Computed values

gas-phase dissociative electron attachment e⁻ + Me2CO → CH3C(O)CH2 + H⁻, parent molecule: acetone by PBE0-D3(BJ)//ωB97X-D3(BJ) (remark: not checked against measurements) → thermodynamic threshold energy at 0 K 3.35 eV